DFT results

TiSi in Pnma, freestanding (010) thin film (t = 1.45 nm), 8-atomic-layer-thick film
functional: r²SCAN
DOS at EF: 0.407 states/(eV atom)

Ru in P63/mmc, molybdenum atoms randomly occupying ruthenium lattice sites, concentration of 12.0 per 100 host sites
functional: GGA-PBEsol
DOS at EF: 0.78 states/(eV atom)

MoP in P-6m2, freestanding (11-20) thin film (t = 1.13 nm), thickness: 7 atomic layers, adsorbate: F (ordered, top side only), coverage: 5.6 atoms/nm²
functional: PBEsol + non-self-consistent spin-orbit coupling on rescaled r²SCAN geometries
remark: functionals differ widely on its moments
DOS(EF) normalised by the number of atoms in the conductor: 0.676 states/(eV atom)

Co in P63/mmc, freestanding (10-10) thin film (t = 1.7 nm), 16 atomic layers thick, outermost Co layer on each side 0.71 Å from the subsurface layer before relaxation
functional: GGA-PBEsol
DOS at EF: 0.871 states/(eV atom)